Computed values

compound  case  theory  result
[Ru(C2H3O2)(OH)3(H2O)2](aq)  octahedral, triplet, ligand bound by 1 carboxyl O; ligand, in any protonation state: acetate  B3LYP-D4/C-PCM with 12 explicit outer waters  mean bond length from Ru to the ligand's carboxyl O 2.065 Å; mean bond length from Ru to hydroxide 1.929 Å; mean bond length from Ru to water 2.106 Å; number of hydrogen bonds donated to the outer waters 5; number of hydrogen bonds accepted from the outer waters 6
[Ru(C2H4NO2)(OH)3(H2O)](aq)  octahedral, triplet, ligand bound by 1 amine N and 1 carboxyl O; ligand, in any protonation state: glycinate  B3LYP-D4/C-PCM with 12 explicit outer waters  mean bond length from Ru to the ligand's carboxyl O 2.040 Å; mean bond length from Ru to the ligand's amine N 2.068 Å; mean bond length from Ru to hydroxide 1.952 Å; mean bond length from Ru to water 2.095 Å; number of hydrogen bonds donated to the outer waters 5; number of hydrogen bonds accepted from the outer waters 5